crystal  symmetry  case  method  remark  result  measured
Pb1 S3 Te2 Zn4  I4/mmm  -  WC  doubtful: it includes the strain energy of another functional's geometry  formation energy -0.36 eV atom⁻¹  -
Fe2CoNi4  Imm2  -  PBEsol  -  mean density of states in a window of roughly ±0.2 eV centred on E<sub>F</sub> 0.963 states/eV per atom; spin polarisation of the electronic states near the Fermi level -63.76 %; highest spin moment of any atom 2.632 Bohr magnetons  -
dinickel germanide (Ni<sub>2</sub>Ge)  P4/nmm  +1% (001) biaxial strain  MACE-MPA-0 (machine-learned potential)  -  ΔE vs. the undeformed cell 1.802 meV per atom; mean biaxial stress (tension positive) 2.269 GPa  -
titanium(III) nitride (TiN)  P-6m2  -  HSE06  doubtful: it includes the strain energy of another functional's geometry  formation energy -1.57 eV atom⁻¹  TiN (Fm-3m): formation enthalpy = -337.86 kJ/mol, or -1.7508 eV/atom (298 K)
Ge2 Mo1 Ni2 Pd1  P4mm  -  revTPSS  -  mean density of states in a window of roughly ±0.2 eV centred on E<sub>F</sub> 0.844 states/eV per atom  -
Fe2 S2 Se1 Te1  Pm  -  r²SCAN  -  formation energy -0.24 eV atom⁻¹  -
Ba1 Sn2 Te3  P-3m1  -  HSE06  -  calculated smallest valence-to-conduction band gap at the same k-point 0.972 eV  -
Co2 Cu1 Pt2 Ru2  Pm  -  SevenNet-l3i5 (machine-learned potential)  -  formation energy 0.16 eV atom⁻¹  -
neptunium trihydride (NpH<sub>3</sub>)  P-3m1  +1.2% (0001) biaxial strain  GAM  -  magnetic moment per atom 0.00 μB per atom  -
SrAl2P2  P63/mmc  -  PBEsol+D3(BJ)  -  formation energy -0.73 eV atom⁻¹  -
Bi1 In2 Ni3  P6/mmm  ordering with P6/mmm symmetry, 33% of pairs unlike  HSE06  doubtful: a label or description may not fit the structure that was computed  mean density of states in a window of roughly ±0.4 eV centred on E<sub>F</sub> 0.293 states/eV per atom  -
La2 Sb1  I4/mmm  +3.6% (001) biaxial strain  PBEsol+SOC  -  mean density of states in a window of roughly ±0.2 eV centred on E<sub>F</sub> 1.486 states/eV per atom  -
NbCrW4CN5  Pm  -  r2SCAN+rVV10  -  calculated band gap 0.00 eV  -
H2 O1 Se1  Pca2<sub>1</sub>  -  r2SCAN+D3(BJ)  -  electron effective mass m* 0.45 m_0  -
Pd2HfGe2  I4/mmm  -  SevenNet-l3i5 (machine-learned potential)  -  elastic stiffness constant C<sub>11</sub> 102.8 GPa; elastic stiffness constant C<sub>12</sub> 189.9 GPa; elastic stiffness constant C<sub>13</sub> 132.7 GPa; elastic stiffness constant C<sub>33</sub> 230.8 GPa; elastic stiffness constant C<sub>44</sub> 5.68 GPa  -
Ba1 Pt1  P6<sub>3</sub>/mmc  -  r²SCAN  -  elastic stiffness constant C<sub>44</sub> 15.93 GPa; Hill-averaged Poisson ratio 0.344; polycrystalline longitudinal sound velocity 2.967 km/s; isotropic aggregate V<sub>S</sub> 1.445 km/s; Debye temperature Θ<sub>D</sub> from the average sound velocity 154.7 K  -